| Compound | Space group | Case | Functional | Result |
|---|---|---|---|---|
| t-hafnium oxide | - | -1% biaxial strain in the (001) plane | CHGNet 0.3.0 (machine-learned potential) | strain energy 3.502 meV/atom; average of the two in-plane principal stresses (tension taken as positive) -4.963 GPa |
| ordered Ni<sub>2</sub>In<sub>1.5</sub>Al<sub>1.5</sub> | P2/m, #10 | +2.4% uniaxial strain along [100] | PW91 | electronic density of states near the Fermi level (within about 0.2 eV) 0.305 states/eV per atom |